Calculated properties

r²SCAN run on Cs2Zr(PO4)2 in P-3m1 finished: NN P–O separation = 1.51 angstrom, NN Zr–O separation = 2.08 angstrom, NN Cs–O separation = 3.00 angstrom
HSE06 run on Ag6SeTe2 in C2/m finished: calculated E_gap = 0.00 eV
r²SCAN run on C5Fe3Y4 in C2/m finished: per-atom electron population of the occupied Y(4d) states = 2.0, barycentre of the filled part of the Y 4d band referenced to the Fermi energy = -2.69 eV, per-atom electron population of the occupied Fe(3d) states = 6.7, barycentre of the filled part of the Fe 3d band referenced to the Fermi energy = -2.34 eV, per-atom electron population of the occupied C(2p) states = 3.3, barycentre of the filled part of the C 2p band referenced to the Fermi energy = -4.67 eV
r²SCAN run on Ho6NpO12 in R-3 (remark: 4f levels left out) finished: distance to the convex hull = 0.0 meV per atom, mass per unit volume = 9.04 g cm⁻³, total magnetic moment without the 4f contribution = 1 μB per formula unit
r2SCAN+rVV10 run on Br8Hg2W in P-1 finished: ΔEf = -0.48 eV per atom
r²SCAN run on In2Pt9W in P4/mmm finished: electric field gradient (EFG) Vzz at indium nuclei = 1.55 ×10²¹ V/m², (Vxx − Vyy)/Vzz at the In site = 0.00, magnitude of the In quadrupole coupling constant = 28.9 MHz, highest In NQR frequency = 4.82 MHz
r2SCAN+rVV10 run on Cl8CuRbSb2 in P-1 finished: per-atom electron population of the occupied Rb(4p) states = 6.0, normalized first moment of the occupied Rb 4p projected density of states about the VBM = -10.30 eV, per-atom electron population of the occupied Cu(3d) states = 9.8, normalized first moment of the occupied Cu 3d projected density of states about the VBM = -0.37 eV, per-atom electron population of the occupied Sb(5s) states = 1.9, normalized first moment of the occupied Sb 5s projected density of states about the VBM = -8.46 eV
r2SCAN+U run on F6InLiMn in P42nm finished: electric field gradient (EFG) Vzz at lithium nuclei = -0.044 ×10²¹ V/m², (Vxx − Vyy)/Vzz at the Li site = 0.02, magnitude of the Li quadrupole coupling constant = 0.042 MHz, highest Li NQR frequency = 0.021 MHz, electric field gradient (EFG) Vzz at manganese nuclei = 2.49 ×10²¹ V/m², (Vxx − Vyy)/Vzz at the Mn site = 0.08
r2SCAN+rVV10 run on Cl4Cs3Rb in Cmmm finished: electric field gradient (EFG) Vzz at rubidium nuclei = 0.61 ×10²¹ V/m², (Vxx − Vyy)/Vzz at the Rb site = 0.75, magnitude of the Rb quadrupole coupling constant = 1.96 MHz, highest Rb NQR frequency = 1.07 MHz
r2SCAN+rVV10 run on C15H8F5NO3 in P21 finished: per-atom electron population of the occupied C(2p) states = 2.5, normalized first moment of the occupied C 2p projected density of states about the VBM = -4.94 eV, per-atom electron population of the occupied H(1s) states = 0.7, normalized first moment of the occupied H 1s projected density of states about the VBM = -5.28 eV, per-atom electron population of the occupied O(2p) states = 4.4, normalized first moment of the occupied O 2p projected density of states about the VBM = -4.08 eV
r²SCAN run on AlCu6Sc2 in P-3m1 finished: worst-axis resistivity scaling figure of merit ρ0 × λ = 15.3 ×10⁻¹⁶ Ω m²
r²SCAN run on Au2Ca in P63/mmc finished: elastic constant C11 = 116 GPa, elastic constant C12 = 107 GPa, elastic constant C13 = 43.5 GPa, elastic constant C33 = 66.2 GPa, elastic constant C44 = 22.4 GPa